Computed values

amorphous In-Ga-Zn oxide (In:Ga:Zn = 5:1:6), O atom (bonded to 4 Zn; 2.91 Å from the defect) at interstitial H (charge -1; as H on metal; nearest metals Zn at 1.6 Å, In at 2.0 Å, Zn at 3.0 Å, Ga at 3.1 Å and Zn at 3.2 Å) by DFT (r2SCAN) (remark: such values missed their lab check; a learned potential made the glass; usually not the lowest form at this charge) -> quadrupole coupling C_Q of ¹⁷O -2.09 MHz, field-gradient asymmetry η 0.53
amorphous-phase InGaZnO4, O atom (bonded to 2 Ga and 1 Zn; 3.00 Å from the defect) at an O vacancy (charge +2; the missing O was bonded to 1 Ga and 2 Zn; nearest metals Zn at 1.9 Å, Ga at 2.1 Å, Zn at 2.6 Å, Zn at 2.8 Å and Zn at 3.3 Å) by HSE06 on r²SCAN geometries (remark: such values missed their lab check; a learned potential made the glass) -> quadrupole coupling C_Q of ¹⁷O 5.46 MHz
amorphous-phase Ga2O3, O atom (bonded to 3 Ga at 1.85 to 2.13 Å), melt-quench model no. 3, without defects by HSE06 on r²SCAN geometries (remark: such values missed their lab check; a learned potential made the glass; the sign means little, as η is near 1) -> quadrupole coupling C_Q of ¹⁷O 3.45 MHz
a-InGaZnO (In:Ga:Zn = 4:1:1), O atom (bonded to 3 In and 1 Ga; to 2 In and 1 Ga without the defect; 3.10 Å from the defect) at an O vacancy holding one H (charge +1; as H on metal; the missing O was bonded to 4 In; nearest metals In at 2.0 Å, In at 2.1 Å, In at 2.2 Å, In at 2.8 Å and In at 3.7 Å) by HSE06 on r²SCAN geometries (remark: such values missed their lab check; a learned potential made the glass) -> quadrupole coupling C_Q of ¹⁷O 2.84 MHz
amorphous In-Ga-Zn oxide (In:Ga:Zn = 1:1:2), O atom (bonded to 4 Zn; 3.57 Å from the defect) at an O vacancy holding one H (charge -1; as H on metal; the missing O was bonded to 1 In, 1 Ga and 2 Zn; nearest metals In at 1.7 Å, In at 2.1 Å, Zn at 2.2 Å, Ga at 2.7 Å and Zn at 3.2 Å) by LAK on r²SCAN geometries (remark: such values missed their lab check; a learned potential made the glass; metals trap two of the electrons, and in HSE06 such forms are almost never as stable as charge +1; includes a lasting rearrangement of the glass) -> quadrupole coupling C_Q of ¹⁷O 5.17 MHz
a-InGaZnO (In:Ga:Zn = 4:2:3), O atom (bonded to 1 In and 3 Zn; 2.84 Å from the defect) at an O vacancy holding one H (charge -1; as H on metal; the missing O was bonded to 1 In, 1 Ga and 1 Zn; nearest metals Ga at 1.4 Å, In at 1.8 Å, Zn at 2.2 Å, In at 3.2 Å and Zn at 3.3 Å) by LAK on r²SCAN geometries (remark: such values missed their lab check; a learned potential made the glass; it may ionize in a larger cell; metals trap two of the electrons, and in HSE06 such forms are almost never as stable as charge +1) -> quadrupole coupling C_Q of ¹⁷O -1.44 MHz
amorphous In-Ga-Zn oxide (In:Ga:Zn = 2:1:2), O atom (bonded to 2 In, 1 Ga and 1 Zn at 1.87 to 2.24 Å), defect-free, quenched sample 4 by r²SCAN with semicore states (remark: such values missed their lab check; a learned potential made the glass) -> quadrupole coupling C_Q of ¹⁷O 2.67 MHz
a-InGaZnO (In:Ga:Zn = 5:1:3), O atom (bonded to 3 In and 1 Zn; 3.74 Å from the defect) at interstitial H (charge -1; as H on metal; nearest metals Zn at 1.7 Å, In at 2.0 Å, In at 3.0 Å, Zn at 3.1 Å and In at 3.5 Å) by HSE06 on r²SCAN geometries (remark: such values missed their lab check; a learned potential made the glass; usually not the lowest form at this charge) -> quadrupole coupling C_Q of ¹⁷O 1.15 MHz
a-InZnO (In:Zn = 1:2), O atom (bonded to 1 In and 3 Zn at 1.94 to 2.32 Å), melt-quench model no. 2, without defects by HSE06 on r²SCAN geometries (remark: such values missed their lab check; a learned potential made the glass) -> quadrupole coupling C_Q of ¹⁷O -1.17 MHz
a-InGaZnO (In:Ga:Zn = 3:1:2), O atom (bonded to 3 In and 1 Zn; 3.80 Å from the defect) at interstitial H (charge +1; as a hydroxyl; nearest metals In at 2.4 Å, In at 2.6 Å, In at 2.8 Å, In at 2.9 Å and In at 3.4 Å) by LAK on r²SCAN geometries (remark: such values missed their lab check; a learned potential made the glass) -> quadrupole coupling C_Q of ¹⁷O 3.99 MHz
a-InGaZnO (In:Ga:Zn = 1:3:2), O atom (bonded to 4 Zn; 2.89 Å from the defect) at interstitial H (charge -1; as a hydroxyl; nearest metals Ga at 2.4 Å, Ga at 2.5 Å, Zn at 2.6 Å, Zn at 2.7 Å and In at 2.8 Å) by HSE06 on r²SCAN geometries (remark: such values missed their lab check; a learned potential made the glass; metals trap two of the electrons, and in HSE06 such forms are almost never as stable as charge +1) -> quadrupole coupling C_Q of ¹⁷O -2.17 MHz
a-InGaZnO (In:Ga:Zn = 1:2:1), O atom (bonded to 2 Ga and 1 Zn at 1.90 to 1.96 Å), melt-quench model no. 1, without defects by r²SCAN with semicore states (remark: such values missed their lab check; a learned potential made the glass) -> quadrupole coupling C_Q of ¹⁷O -5.32 MHz
a-InGaZnO (In:Ga:Zn = 2:1:1), O atom (bonded to 1 Ga and 2 Zn at 1.84 to 1.89 Å), melt-quench model no. 6, without defects by HSE06 on r²SCAN geometries (remark: such values missed their lab check; a learned potential made the glass) -> quadrupole coupling C_Q of ¹⁷O 5.80 MHz
a-InZnO (In:Zn = 1:3), O atom (bonded to 2 In and 2 Zn at 1.94 to 2.31 Å), melt-quench model no. 3, without defects by HSE06 on r²SCAN geometries (remark: such values missed their lab check; a learned potential made the glass) -> quadrupole coupling C_Q of ¹⁷O 3.73 MHz
a-GaZnO (Ga:Zn = 5:1), O atom (bonded to 3 Ga and 1 Zn at 1.84 to 2.29 Å), melt-quench model no. 2, without defects by HSE06 on r²SCAN geometries (remark: such values missed their lab check; a learned potential made the glass; the sign means little, as η is near 1) -> quadrupole coupling C_Q of ¹⁷O 3.64 MHz
a-InGaZnO (In:Ga:Zn = 2:2:1), O atom (bonded to 2 In and 1 Ga; 3.36 Å from the defect) at interstitial H (charge +1; as a hydroxyl; nearest metals In at 2.3 Å, Ga at 2.6 Å, In at 2.6 Å, In at 2.7 Å and Ga at 2.9 Å) by DFT (r2SCAN) (remark: such values missed their lab check; a learned potential made the glass) -> quadrupole coupling C_Q of ¹⁷O 5.35 MHz, field-gradient asymmetry η 0.10
a-InGaZnO (In:Ga:Zn = 10:1:1), O atom (bonded to 3 In and 1 Zn; 2.81 Å from the defect) at interstitial H (charge -1; as H on metal; nearest metals In at 1.8 Å, In at 2.1 Å, In at 2.9 Å, In at 2.9 Å and In at 3.2 Å) by LAK on r²SCAN geometries (remark: such values missed their lab check; a learned potential made the glass; usually not the lowest form at this charge) -> quadrupole coupling C_Q of ¹⁷O 3.02 MHz
amorphous In2O3, O atom (bonded to 3 In at 2.08 to 2.19 Å), defect-free, quenched sample 3 by r²SCAN with semicore states (remark: such values missed their lab check; a learned potential made the glass) -> quadrupole coupling C_Q of ¹⁷O 4.23 MHz